Simulation summary

wurtzite Al₀.₆₇Sc₀.₃₃N(0001) film sandwiched between two Mo(110) electrodes under short-circuit boundary conditions, 8 cation planes thick, ordered alloy with zigzag chains of the rarer cation, bcc Mo strained to fit the film, abrupt single-domain model, with 1/3 N added for each outermost cation at its top interface, polarized toward the top interface by PBEsol on r2SCAN+rVV10 geometries (remark: not checked against measurements; includes any change in the interface's reconstruction) => uncorrected N incorporation energy at the stoichiometric interface, referenced to N₂ at 0 K -2.00 eV per N added
short-circuited TiN(111)/Pca2_1-ZrO₂(001)/TiN(111) heterostructure with each electrode terminated by its Ti plane, 8 cation planes thick, rock-salt TiN strained to fit the film, abrupt single-domain model, polarization counted from cubic fluorite, with 1/2 N added for each outermost cation at its top interface, polarized away from the top interface by LDA on r2SCAN+rVV10 geometries (remark: not checked against measurements; includes any change in the interface's reconstruction) => uncorrected N incorporation energy at the stoichiometric interface, referenced to N₂ at 0 K -3.81 eV per N added